SrCaSeS [R3m], (10-14) surface, ending in SrCaSeS over SrCaSeS, from the bulk band edges; HSE; electron affinity χ 1.97 eV
ZnTi(BO3)2 [P2_1/c], N dopant on an O site, Wyckoff position 4e at (0.48, 0.54, 0.76); r²SCAN with HSE06 band edges; trap level Et − Ev (0/+) 1.29 eV; trap depth Ec − Et (0/+) 3.10 eV; trap level Et − Ev (-/0) 2.06 eV; trap depth Ec − Et (-/0) 2.32 eV
zinc-blende GaSb [F-43m], Ga antisite on the Sb site next to an interstitial H atom; HSE (remark: the host may rearrange around H_i(-1)); association energy (n-type limit, EF = Ec, energy released on pairing) 0.87 eV
SrMgF4 [Cmc2_1], Sr self-interstitial; r²SCAN with HSE06 band edges (remark: further charges may be stable); unpaired electron count at charge +2 0.00; unpaired electron count at charge +1 1; unpaired electron count at charge 0 0.00
Sr3Sc2O5Te(102) slab [P4/mmm], outermost layer a half-occupied layer of Sr, subsurface O; r²SCAN; Δz of surface Sr (positive away from the slab center) -0.64 angstrom
SmRu2(0001) slab [P6_3/mmc], outermost layer Ru, subsurface Sm; r²SCAN; workfunction 2.85 eV
spinel Y2MgS4 [Fd-3m], interstitial S; r²SCAN with HSE06 band edges; unpaired electron count at charge +2 0.00; unpaired electron count at charge +1 1; unpaired electron count at charge 0 0.00; unpaired electron count at charge -2 0.00
SiSeS [P2_1/c]; r²SCAN+rVV10; E_exf 13.1 meV/Å²; per-atom exfoliation energy 52 meV per atom; single-layer ionization energy (IE) 6.48 eV; monolayer electron affinity χ 3.21 eV
Bi2Cu2O2TeSe(101) slab [P4mm], outermost layer Se, subsurface Cu, from the bulk band edges; HSE; electron affinity χ 4.58 eV
ordered Mg0.75Cd0.25Te(110) slab [P-43m], outermost layer Mg2Te2, subsurface MgCdTe2, from the bulk band edges; r²SCAN+rVV10; electron affinity χ 3.55 eV
2H-Si, substitutional As dopant; HSE; trap level Et − Ev (0/+) 0.94 eV; trap depth Ec − Et (0/+) 0.03 eV [measured: Si (Fd-3m): defect level below the conduction band 53.51 meV (for As, donor); Si (diamond, Fd-3m): defect level below the conduction band 0.054 eV (for As, donor)]
NaLa6OsI12 [R-3], (10-11) surface, ending in half a plane of Na over I, from the bulk band edges; r²SCAN+rVV10; electron affinity χ 3.20 eV